Calculated properties

Formula; Symmetry; System; Theory; Result
Sn2AgLiTe3; R3m, #160; gap: HSE06, wavelength: 589, thickness: 500; r²SCAN+rVV10 with independent particles and HSE06's gap; independent-particle electronic dielectric constant 20.34
TaO5P; Pnma, #62; -; r²SCAN with independent particles and HSE06's gap; "independent-particle electronic dielectric constant 3.20; Abbe's number 29.2; spread in the absorption edge across light polarizations 0.60 eV; absorption coefficient at 589 nm 0.00 per μm"
delafossite ScCuO2; R-3m, #166; -; r²SCAN with independent particles and HSE06's gap; "independent-particle electronic dielectric constant 4.81; Abbe's number 14.8; spread in the absorption edge across light polarizations 0.00 eV; absorption coefficient at 589 nm 0.00 per μm"
K3OBr; Pm-3m; -; r²SCAN+rVV10 with independent particles and r²SCAN+rVV10's gap; "independent-particle electronic dielectric constant 2.90; spread in the absorption edge across light polarizations 0.00 eV"